First-principles data

amorphous Ga0.7Zr0.3O1.65 on Ge by dielectric-dependent PBE0 (remark: a learned potential made the glass; this method failed its lab check) → calculated gate dielectric bandgap 5.301 eV
interface between Yb and In₂AsP(110) by r2SCAN with HSE06 band edges (remark: this method failed a lab check: a barrier's change between two contacts on one III–V crystal; this method failed a lab check: a barrier's change between two nitrides or other such compounds on Si or Ge) → electron injection barrier -0.36 eV, hole injection barrier 1.11 eV
interface between LaRh₂ and H-terminated diamond(110) by r2SCAN with HSE06 band edges (remark: this method failed its lab check) → electron injection barrier 3.83 eV, hole injection barrier 1.46 eV
amorphous Sc₀.₇Ga₀.₃O₁.₅ deposited on Si by r2SCAN with hybrid band edges (remark: a learned potential made the glass; this method failed its lab check) → Ec(Sc₀.₇Ga₀.₃O₁.₅) - Ec(Si) 1.054 eV, Ev(Si) - Ev(Sc₀.₇Ga₀.₃O₁.₅) 3.539 eV
crystalline HfVN₂/amorphous ZrO₂ interface, with 4.5 interfacial O atoms per nm² by r2SCAN with HSE06 band edges (remark: a learned potential made the glass; doubtful) → hole injection barrier 3.549 eV
Ru(0001) on TiO2(101) (rutile structure) by r2SCAN+rVV10 (remark: this method failed a lab check: a work of adhesion's change between two substrates) → interfacial cleavage energy 1.74 J m-2, effective work of adhesion min(W_sep, 2γ_metal) 1.74 J m-2, angle of contact 118 deg
hexagonal Be(101̄0)/monoclinic Rb₂PaF₇(001) stack by r2SCAN+rVV10 (remark: this method failed a lab check: work of separation) → work of separation (WoS) 0.69 J m-2
amorphous Sr₀.₈Hf₀.₂O₁.₂ deposited on 4H-SiC by r2SCAN with hybrid band edges (remark: a learned potential made the glass; this method failed a lab check: barrier for electrons) → Ec(Sr₀.₈Hf₀.₂O₁.₂) - Ec(4H-SiC) -0.286 eV
interface between MoAl₅ and diamond(111) by r2SCAN with HSE06 band edges (remark: this method failed its lab check) → electron injection barrier 4.35 eV, hole injection barrier 0.95 eV
In_Si substitutional impurity at the ZrSi₂(010)∥Si(001) interface, 1.69×10¹⁴ per cm² by DFT-HSE06 (remark: an idealized interface; the same calculation in r2SCAN failed its lab check) → ΔφBn, doped minus clean interface 0.05 eV
C54-TiSi₂(111)/Si(001) interface with C substituted for Si, 0.56×10¹⁴ per cm² by DFT-r2SCAN (remark: another sort of site lies lower; an idealized interface; this method failed its lab check) → E_seg (from bulk Si) -1.07 eV, interface segregation energy relative to bulk C54-TiSi₂ -2.64 eV, ΔφBn, doped minus clean interface 0.00 eV
interface between Os and AlN(0001̄) by DFT-r2SCAN → specific interfacial energy 3.07 J m-2
Pt(001) on BAs(110) (zinc blende structure) by r2SCAN+rVV10 (remark: this method failed its lab check) → interfacial cleavage energy 3.51 J m-2, effective work of adhesion min(W_sep, 2γ_metal) 3.51 J m-2, angle of contact 66 deg
film of cubic Co₂MnSi(110) on SiC(110) [F4̄3m] by r2SCAN+rVV10 with HSE06 band edges (remark: this method failed a lab check: a barrier's change between two metals on one substrate) → electron injection barrier 0.79 eV, hole injection barrier 1.44 eV
film of Ag(111) on ZnO(112̄0) (wurtzite structure) by r2SCAN+rVV10 with HSE06 band edges → electron injection barrier 0.36 eV; vs measured: Ag on ZnO: Schottky barrier for electrons = 0.84 eV (MOCVD film, Ag-ZnO-Ag MSM detector)
tetragonal InBi(001)/cubic ZnSe(100) stack by r2SCAN+rVV10 (remark: this method failed a lab check: work of separation) → work of separation (WoS) 0.29 J m-2
amorphous AlGaO₃ deposited on InGaAs₂ by r2SCAN with hybrid band edges (remark: a learned potential made the glass; this method failed its lab check) → Ec(AlGaO₃) - Ec(InGaAs₂) 1.327 eV, Ev(InGaAs₂) - Ev(AlGaO₃) 3.98 eV
Fd-3m SrPd2(100) on Cmc21 K2Se3(010) by r2SCAN+rVV10 → closest atomic contact across the interface 2.48 Å, dipole potential step across the interface -1.57 eV
largely disordered BeNb/amorphous HfSiO₄ interface by r2SCAN with HSE06 band edges (remark: a learned potential made the glass; doubtful) → hole injection barrier 4.877 eV
tetragonal RuO₂(100)/orthorhombic TlAgTe(001) stack by r2SCAN+rVV10 → closest atomic contact across the interface 2.16 Å, dipole potential step across the interface 1.12 eV
Cmc21 Ca3Ti2O7(110) on P-1 HfZrO4(001) [baddeleyite (001)] by r2SCAN+rVV10 with HSE06 band edges → Ev(Ca₃Ti₂O₇) - Ev(HfZrO₄) -0.21 eV, Ec(Ca₃Ti₂O₇) - Ec(HfZrO₄) -1.54 eV
Ge/Al0.375Ga0.625As on Ge(110) by HSE06+SOC → Ev(Ge) - Ev(Al₀.₃₇₅Ga₀.₆₂₅As) 0.839 eV, calculated energy gap of Ge 0.716 eV, calculated energy gap of Al₀.₃₇₅Ga₀.₆₂₅As 1.813 eV
orthorhombic ZrO₂(100)/SiO₂(001) [P4₁2₁2] interface by r2SCAN+rVV10 with HSE06 band edges → Ev(ZrO₂) - Ev(SiO₂) 1.64 eV, Ec(ZrO₂) - Ec(SiO₂) -0.41 eV
tetragonal WO₃(001)/cubic SrTe(100) stack by r2SCAN+rVV10 → work of separation (WoS) 0.40 J m-2, closest atomic contact across the interface 2.52 Å, dipole potential step across the interface 1.61 eV